compound  space group  system  functional  remark  result
GeSi2  I-4m2  +2% uniaxial strain along [001], other dimensions held  GFN1-xTB (tight binding)  -  min. optical phonon freq. at Γ (imag. as negative) 84.18 cm^-1
Pt<sub>3</sub>PdSi<sub>4</sub>  I4mm, tetragonal  -  revTPSS  doubtful: it includes the strain energy of another functional's geometry  ΔE<sub>f</sub> -0.64 eV atom⁻¹
SnCN<sub>2</sub>H<sub>5</sub>Cl<sub>3</sub>  Amm2, orthorhombic  -  PBE+D3  -  ΔE<sub>f</sub> -0.61 eV atom⁻¹
cubic KBH4  F-43m  -1% uniaxial strain along [110]  GW (G₀W₀@PBE)  -  calculated electronic band gap 9.44 eV
copper niobium selenide  P-43m, cubic  at the lattice parameters of Cu<sub>3</sub>NbS<sub>4</sub>  PBEsol  without LO-TO splitting  maximum zone-center phonon frequency (no LO-TO splitting) 325 cm^-1
NbFePb<sub>2</sub>O<sub>6</sub>  Pmm2, orthorhombic  ferromagnetic (010) planes stacked antiferromagnetically  PBEsol+U  -  magnetization M 0.00 Bohr magnetons per atom
zirconium ditelluride  P-3m1, trigonal  ε<sub>biax</sub> = +0.75% in the (0001) plane  LDA (VWN)  -  electronic density of states near the Fermi level (within about 0.2 eV) 0.336 states/eV per atom; mean magnitude of the group velocity on the Fermi surface 5.150 10⁵ m/s
AlPd<sub>2</sub>Si<sub>2</sub>  P-3m1, trigonal  -  MACE-MPA-0 (machine-learned potential)  -  Voigt–Reuss–Hill shear modulus 17.11 GPa; modulus of elasticity (Hill average) 49.08 GPa; C<sub>11</sub> 150.7 GPa; C<sub>12</sub> 122.1 GPa; C<sub>13</sub> 108.8 GPa; C<sub>33</sub> 143.1 GPa